Calculated properties

DFT (PBEsol) gives FeCuSbAsO6 [No. 146] (remark: doubtful: the cell and its end members may not have kept one structure) an energy of mixing ΔE_mix (reference states: FeCuAs2O6 and FeCuSb2O6, both in space group R3) of 14.21 meV/atom.